[DFT (r2SCAN)] MnPd₅In₄ [P4/mmm]: V/N = 16.9 Å³/atom